First-principles data

[LDA] stibnite antimony trisulfide, strained +1.5% in shear between [001] and [010]: hole effective mass (harmonic mean over directions) = 0.979 m_0
[MVS] Ca3SiO5 (tricalcium silicate) (I4/mcm, tetragonal) (remark: doubtful): hole effective mass (harmonic mean over directions) = 1.291 m_0
[LDA] C12H10I2CdN2O4 (P-1, triclinic): hole effective mass (harmonic mean over directions) = 0.754 m_0
[r2SCAN+rVV10] GePtS3Se (Pm, monoclinic): hole effective mass (harmonic mean over directions) = 0.912 m_0, isotropic shear modulus μ (Hill approximation) = 29.41 GPa, Young's modulus E in the Hill approximation = 72.28 GPa, isotropic Poisson ratio (VRH) = 0.229
[PBEsol] Cd2SnZn2Te5 (Cm), Cm order with 53% unlike pairs (remark: doubtful): hole effective mass (harmonic mean over directions) = 1.189 m_0
[vdW-DF] Li2CaMgCl6 (R3, rhombohedral): hole effective mass (harmonic mean over directions) = 1.425 m_0
[LDA] TlHF2 (R-3m, rhombohedral) (remark: doubtful): hole effective mass (harmonic mean over directions) = 2.754 m_0
[r²SCAN] Rb3FeO4 (I4/mmm, tetragonal) (remark: doubtful): hole effective mass (harmonic mean over directions) = 2.560 m_0
[WC] MgCdZn4S6 (P3m1): hole effective mass (harmonic mean over directions) = 0.594 m_0
[r2SCAN+rVV10] C9H5N (P-1, triclinic), (001) biaxial strain, ε∥ = +1.5%, ε⊥ = 0: hole effective mass (harmonic mean over directions) = 2.886 m_0, strain-induced change in total energy = 0.327 meV atom⁻¹, mean in-plane stress σ∥ (positive = tensile) = 0.311 GPa
[LDA] C18H10Cl2O2Te2 (P21/c, monoclinic): hole effective mass (harmonic mean over directions) = 2.831 m_0
[PBEsol] scheelite-type BaMoO4 (I41/a), -3% uniaxial strain along [100]: hole effective mass (harmonic mean over directions) = 2.795 m_0, strain-induced change in total energy = 2.436 meV atom⁻¹, applied uniaxial stress (σ > 0 for tension) = -1.486 GPa
[r2SCAN+SOC] K2Ga2As3 (P21/c, monoclinic), ε_[100] = +0.75%, uniaxial: hole effective mass (harmonic mean over directions) = 0.404 m_0
[rVV10] CH6BF4N3 (R3m) (remark: doubtful): hole effective mass (harmonic mean over directions) = 3.657 m_0
[r²SCAN] CoGaO3 (P63/mmc, hexagonal): hole effective mass (harmonic mean over directions) = 6.908 m_0, median of the optical transition energies = 4.549 eV
[r²SCAN] CdZn6Se7 (R3m): hole effective mass (harmonic mean over directions) = 0.442 m_0, isotropic shear modulus μ (Hill approximation) = 26.74 GPa, Young's modulus E in the Hill approximation = 70.22 GPa, elastic stiffness c11 = 103.9 GPa, elastic stiffness c12 = 43.38 GPa
[r²SCAN] CsPbI3 (cesium lead iodide) (Cmcm, orthorhombic), same cell size and shape as TlPbI3 (remark: doubtful): hole effective mass (harmonic mean over directions) = 0.486 m_0
[TASK] TiSiO4 (F-43m) (remark: doubtful): hole effective mass (harmonic mean over directions) = 1.697 m_0
[HSE06] NiGeF4 (C2/c, monoclinic): hole effective mass (harmonic mean over directions) = 2.744 m_0, maximum local spin moment = 1.790 μ_B
[PBEsol+D3(BJ)] C14H8S6 (P21/c): hole effective mass (harmonic mean over directions) = 2.293 m_0
[PBEsol] Ca2BiTaO6 (Fm-3m, cubic): hole effective mass (harmonic mean over directions) = 0.339 m_0
[revTPSS] RbAlPH (P63mc, hexagonal): hole effective mass (harmonic mean over directions) = 0.506 m_0
[r²SCAN] CdPb4S5 (I4/mmm, tetragonal): hole effective mass (harmonic mean over directions) = 0.257 m_0
[r²SCAN] Ca4AsSe2Cl (I4/mmm) (remark: doubtful): hole effective mass (harmonic mean over directions) = 0.613 m_0
[r2SCAN+D3(BJ)] C6H13ClN2 (Cmc21, orthorhombic), pressurized to 2 GPa (remark: doubtful: two programs disagree under rVV10): hole effective mass (harmonic mean over directions) = 5.865 m_0
[rev-vdW-DF2] HfSn2S5Se (Cm, monoclinic) (remark: doubtful): hole effective mass (harmonic mean over directions) = 0.370 m_0
[r2SCAN+D3(BJ)] S (Cmcm), at 6 GPa: hole effective mass (harmonic mean over directions) = 0.367 m_0
[LDA] zinc aluminate spinel (Fd-3m, cubic), strained +3% in shear between [001] and [110]: hole effective mass (harmonic mean over directions) = 0.917 m_0
[PBEsol] BaTeBr (Immm) (remark: doubtful): hole effective mass (harmonic mean over directions) = 0.913 m_0
[WC] Al4B3As7 (Imm2, orthorhombic): hole effective mass (harmonic mean over directions) = 0.219 m_0
[vdW-DF2] SrNb2O6 (strontium metaniobate) (P-31m, trigonal), biaxial ε∥ = -0.8%, (0001) plane (remark: doubtful): hole effective mass (harmonic mean over directions) = 3.506 m_0
[r²SCAN] ordered Ge0.75Si0.25 (C2/m, monoclinic), ε_[100] = +1.5%, uniaxial: hole effective mass (harmonic mean over directions) = 0.105 m_0